First-principles data

compound & space group & case & functional & lowest optical phonon at the zone centre (negative if imaginary) [cm⁻¹] \\
\hline
NaLi2Zr3Rh3Sn3 & Imm2 & at 6 GPa & HSE & 108.5 \\